Calculated properties

Cs3K(TeO3)2 in P-3; r2SCAN+rVV10; CB to CB+1 separation ΔE at the CBM k-point 1.01 eV; minimum VB1–VB2 splitting over states near the VBM 0.06 eV; effective hole mass mh* along the direction of smallest mass 1.42 m₀; mh* along the heaviest direction 4.11 m₀; depth of the highest opposite-spin valence state below the valence band maximum 0.00 eV; energy separation between the highest and second-highest valence bands at the VBM k-point 0.29 eV
ferroelectric LiTaO3 in R3c; r2SCAN+rVV10; CB to CB+1 separation ΔE at the CBM k-point 0.00 eV; minimum VB1–VB2 splitting over states near the VBM 0.00 eV; effective hole mass mh* along the direction of smallest mass 2.82 m₀; mh* along the heaviest direction 3.28 m₀; depth of the highest opposite-spin valence state below the valence band maximum 0.00 eV; energy separation between the highest and second-highest valence bands at the VBM k-point 0.03 eV
ZnBe2S3 in Cc; r²SCAN; CB to CB+1 separation ΔE at the CBM k-point 1.10 eV; minimum VB1–VB2 splitting over states near the VBM 0.00 eV; effective hole mass mh* along the direction of smallest mass 0.39 m₀; mh* along the heaviest direction 1.65 m₀; depth of the highest opposite-spin valence state below the valence band maximum 0.00 eV; energy separation between the highest and second-highest valence bands at the VBM k-point 0.04 eV
GaAlAs2O8 in P-31m; r2SCAN+rVV10; CB to CB+1 separation ΔE at the CBM k-point 2.46 eV; minimum VB1–VB2 splitting over states near the VBM 0.00 eV; effective hole mass mh* along the direction of smallest mass 1.66 m₀; mh* along the heaviest direction 13.27 m₀; depth of the highest opposite-spin valence state below the valence band maximum 0.00 eV; energy separation between the highest and second-highest valence bands at the VBM k-point 0.10 eV
Ag3InF6 in R3; r2SCAN+rVV10; CB to CB+1 separation ΔE at the CBM k-point 4.79 eV; minimum VB1–VB2 splitting over states near the VBM 0.00 eV; effective hole mass mh* along the direction of smallest mass 6.38 m₀; mh* along the heaviest direction 23.14 m₀; depth of the highest opposite-spin valence state below the valence band maximum 0.00 eV; energy separation between the highest and second-highest valence bands at the VBM k-point 0.02 eV
Ga(OH)2F in P-1; r²SCAN; CB to CB+1 separation ΔE at the CBM k-point 4.45 eV; minimum VB1–VB2 splitting over states near the VBM 0.00 eV; effective hole mass mh* along the direction of smallest mass 3.08 m₀; mh* along the heaviest direction 23.91 m₀; depth of the highest opposite-spin valence state below the valence band maximum 0.00 eV; energy separation between the highest and second-highest valence bands at the VBM k-point 0.09 eV
SrPbHfGeO6 in F-43m; r²SCAN; CB to CB+1 separation ΔE at the CBM k-point 1.87 eV; minimum VB1–VB2 splitting over states near the VBM 0.00 eV; effective hole mass mh* along the direction of smallest mass 1.32 m₀; mh* along the heaviest direction 1.32 m₀; depth of the highest opposite-spin valence state below the valence band maximum 0.00 eV; energy separation between the highest and second-highest valence bands at the VBM k-point 0.62 eV
CsTbBr4 in P-1; r2SCAN+rVV10; CB to CB+1 separation ΔE at the CBM k-point 0.48 eV; minimum VB1–VB2 splitting over states near the VBM 0.00 eV; effective hole mass mh* along the direction of smallest mass 1.62 m₀; mh* along the heaviest direction 15.81 m₀; depth of the highest opposite-spin valence state below the valence band maximum 0.00 eV; energy separation between the highest and second-highest valence bands at the VBM k-point 0.11 eV
GaSnF7 in P21; r2SCAN+rVV10; CB to CB+1 separation ΔE at the CBM k-point 2.62 eV; minimum VB1–VB2 splitting over states near the VBM 0.00 eV; effective hole mass mh* along the direction of smallest mass 4.30 m₀; depth of the highest opposite-spin valence state below the valence band maximum 0.00 eV; energy separation between the highest and second-highest valence bands at the VBM k-point 0.10 eV
HoSbO4 in P-1; r2SCAN+rVV10; CB to CB+1 separation ΔE at the CBM k-point 1.82 eV; minimum VB1–VB2 splitting over states near the VBM 0.11 eV; effective hole mass mh* along the direction of smallest mass 8.15 m₀; mh* along the heaviest direction 20.83 m₀; depth of the highest opposite-spin valence state below the valence band maximum 0.00 eV; energy separation between the highest and second-highest valence bands at the VBM k-point 0.16 eV
InSnAsO6 in P-31c; r2SCAN+rVV10; CB to CB+1 separation ΔE at the CBM k-point 2.87 eV; minimum VB1–VB2 splitting over states near the VBM 0.00 eV; effective hole mass mh* along the direction of smallest mass 2.87 m₀; mh* along the heaviest direction 11.15 m₀; depth of the highest opposite-spin valence state below the valence band maximum 0.00 eV; energy separation between the highest and second-highest valence bands at the VBM k-point 0.30 eV
InGa3(BO3)4 in R-3; r2SCAN+rVV10; CB to CB+1 separation ΔE at the CBM k-point 1.27 eV; minimum VB1–VB2 splitting over states near the VBM 0.02 eV; effective hole mass mh* along the direction of smallest mass 2.63 m₀; mh* along the heaviest direction 48.25 m₀; depth of the highest opposite-spin valence state below the valence band maximum 0.00 eV; energy separation between the highest and second-highest valence bands at the VBM k-point 0.19 eV
GaGeAsO6 in P312; r2SCAN+rVV10; CB to CB+1 separation ΔE at the CBM k-point 4.06 eV; minimum VB1–VB2 splitting over states near the VBM 0.25 eV; effective hole mass mh* along the direction of smallest mass 0.88 m₀; mh* along the heaviest direction 12.1 m₀; depth of the highest opposite-spin valence state below the valence band maximum 0.00 eV; energy separation between the highest and second-highest valence bands at the VBM k-point 0.61 eV
Cs2Rb3Na2Ag8V5O20 in I222; r2SCAN+rVV10; CB to CB+1 separation ΔE at the CBM k-point 0.18 eV; minimum VB1–VB2 splitting over states near the VBM 0.13 eV; effective hole mass mh* along the direction of smallest mass 1.06 m₀; mh* along the heaviest direction 35.62 m₀; depth of the highest opposite-spin valence state below the valence band maximum 0.00 eV; energy separation between the highest and second-highest valence bands at the VBM k-point 0.25 eV
Cu2ZnSiSeS3 in Cm; r²SCAN; CB to CB+1 separation ΔE at the CBM k-point 0.72 eV; minimum VB1–VB2 splitting over states near the VBM 0.01 eV; effective hole mass mh* along the direction of smallest mass 0.68 m₀; mh* along the heaviest direction 1.67 m₀; depth of the highest opposite-spin valence state below the valence band maximum 0.00 eV; energy separation between the highest and second-highest valence bands at the VBM k-point 0.02 eV
MgZnO2 in Pna21; r²SCAN; CB to CB+1 separation ΔE at the CBM k-point 4.19 eV; minimum VB1–VB2 splitting over states near the VBM 0.00 eV; effective hole mass mh* along the direction of smallest mass 3.40 m₀; mh* along the heaviest direction 4.52 m₀; depth of the highest opposite-spin valence state below the valence band maximum 0.00 eV; energy separation between the highest and second-highest valence bands at the VBM k-point 0.02 eV